DFT results

compound; space group; case; theory; remark; surface energy [J/m2]
Zr2Mo3C5; P-6m2; (20-23) surface; LDA; -; 3.08
Sc₁₅VReRu₈Pt₇; #160; (0001) facet; PBEsol; -; 2.10
Hg₅Cd₁₂GeSe₆S₁₂; #8; (111) facet; r2SCAN+rVV10; -; 0.37
BaTi₃O₇; #12; (100) facet; r²SCAN; -; 0.84
Sr₃BeO₄; #167; (101̄4) facet; r²SCAN; -; 0.94
YMgAlGeO₆; #5; (221̄) facet; r²SCAN; -; 1.13
NiAs-type MgSe; P63/mmc; (21-30) surface; r2SCAN+rVV10; -; 0.82
TiNbRh₂; #139; (213) facet; r²SCAN; -; 2.22
Ti₂BeN; #63; (130) facet; PBEsol; -; 2.19
ordered In₀.₂₅Ga₀.₇₅Sb; #31; (100) facet; r²SCAN; -; 0.45
MnPd₁₅S₁₆; #12; (110) facet; r²SCAN; -; 0.95
Ba₁₀CuB₅N₁₂; #136; (100) facet; r²SCAN; -; 0.70
BaPbHf₂O₆; #146; (011̄2) facet; r²SCAN; -; 1.09
PdZr₂N₃; #11; (102̄) facet; r²SCAN; -; 1.37
SmPt₂Ge; #62; (110) facet; LDA; -; 1.43
Rb₂ScAl₉C₂Se₁₂; #115; (100) facet; r²SCAN; may be polar; 0.78
Heusler Co₂TiGe; -; (111) facet; r²SCAN; -; 2.54
MgAu₂; #139; (112) facet; r²SCAN; -; 0.95
CoGaAl₂O₆; #8; (201̄) facet, no spin; r²SCAN; -; 1.23
Fe₃Co; #123; (310) facet; r²SCAN; -; 2.78
CdAl₄As₄S; #160; (112̄3) facet; r²SCAN; may be polar; 0.89
LiAgZn4Al2O8; P21/c; (001) surface; r²SCAN; -; 0.90
NaBaHfTaO₆; #216; (211) facet; r²SCAN; -; 1.43
ScNi₃Cu₂; #160; (112̄6) facet, no spin; r²SCAN; -; 2.16